Simulation summary

With r²SCAN, we obtain for PtIn (P6/mmm) a shear modulus of 64 GPa and a Young's modulus of 165 GPa.
With r²SCAN, we obtain for Cu2MgSnTe4 (I-4) a shear modulus of 20 GPa and a Young's modulus of 53 GPa.
With r²SCAN, we obtain for Rb2Zn2ThSe3S2 (Cmcm) a shear modulus of 14 GPa and a Young's modulus of 35 GPa.
Calculations on LiYS2 (R-3m) with r²SCAN+rVV10 yield a shear modulus of 33 GPa and a Young's modulus of 83 GPa.
With r²SCAN, we obtain for Na2Ti5O10 (P2/m) a shear modulus of 65 GPa and a Young's modulus of 167 GPa.
With r²SCAN, we obtain for MgCdBe2S4 (C2221) a shear modulus of 24 GPa and a Young's modulus of 65 GPa.
With r²SCAN, we obtain for RuIrZn6 (Fm-3m) a shear modulus of 49 GPa and a Young's modulus of 134 GPa.
With r²SCAN+rVV10, we obtain for LaDyO2Cl2 (P21/m) a shear modulus of 39 GPa and a Young's modulus of 101 GPa.
Calculations on CaEr2S4 (Pnma) with r²SCAN yield a shear modulus of 36 GPa and a Young's modulus of 92 GPa.
With r²SCAN, we obtain for CuZnScS3 (R3m) a shear modulus of 39 GPa and a Young's modulus of 102 GPa.
With r²SCAN, we obtain for BaSiN2 (R3) a shear modulus of 54 GPa and a Young's modulus of 139 GPa.
With r²SCAN, we obtain for Hf17TiO19N11 (Cm) a shear modulus of 82 GPa and a Young's modulus of 216 GPa.
With r²SCAN, we obtain for C49 ZrSi2 a shear modulus of 101 GPa and a Young's modulus of 241 GPa. Experimentally, it has a Young's modulus of 270 GPa (orthorhombic).
Calculations on Ag6Ti2SnS9 (R3) with r²SCAN yield a shear modulus of 20 GPa and a Young's modulus of 56 GPa.
With r²SCAN, we obtain for Mg3Ga8Al2Sn3P16 (P23) a shear modulus of 44 GPa and a Young's modulus of 110 GPa.
Calculations on Li2PbHgTe4 (I-42m) with r²SCAN+rVV10 yield a shear modulus of 9 GPa and a Young's modulus of 25 GPa.
Calculations on Mn2SnO6 (P42/mnm) with r²SCAN yield a shear modulus of 113 GPa and a Young's modulus of 292 GPa.
Calculations on Li2BaBi4O12 (C2/m) with r²SCAN+rVV10 yield a shear modulus of 35.7 GPa and a Young's modulus of 92.9 GPa.
With r²SCAN+rVV10, we obtain for CsAg (Fm-3m) a shear modulus of 3 GPa and a Young's modulus of 8 GPa.
Calculations on SrCu7O12 (Im-3) with r²SCAN yield a shear modulus of 78 GPa and a Young's modulus of 206 GPa.
With r²SCAN, we obtain for Cu6Al19S32 (P-42m) a shear modulus of 30 GPa and a Young's modulus of 77 GPa.
With r²SCAN, we obtain for RbBaZrNbO6 (R-3m) a shear modulus of 107 GPa and a Young's modulus of 265 GPa.
With r²SCAN, we obtain for Sr3NiCu3 (C2/m) a shear modulus of 17 GPa and a Young's modulus of 44 GPa.
Calculations on GeMoO4 (P21212) with r²SCAN+U yield a shear modulus of 115 GPa and a Young's modulus of 299 GPa.
With r²SCAN+rVV10, we obtain for SrTh3RuS3 (P4/mmm) a shear modulus of 41 GPa and a Young's modulus of 106 GPa.
With r²SCAN, we obtain for monoclinic Nb6C5 a shear modulus of 159 GPa and a Young's modulus of 395 GPa.
Calculations on Pt2Ga3 (P-3m1) with r²SCAN+rVV10 yield a shear modulus of 48 GPa and a Young's modulus of 130 GPa.
Calculations on CuAl3PN5 (P-421m) with r²SCAN yield a shear modulus of 124 GPa and a Young's modulus of 312 GPa.
With r²SCAN+rVV10, we obtain for BaLuAgTe3 (Cmcm) a shear modulus of 22 GPa and a Young's modulus of 57 GPa.
Calculations on Cs2Pr6MgBr20 (Fm-3m) with r²SCAN+rVV10 yield a shear modulus of 15 GPa and a Young's modulus of 40 GPa.
Calculations on LiAsTeO6 (P42nm) with r²SCAN yield a shear modulus of 106 GPa and a Young's modulus of 264 GPa.
Calculations on MgZrCl6 (P-31c) with r²SCAN+rVV10 yield a shear modulus of 10 GPa and a Young's modulus of 24 GPa.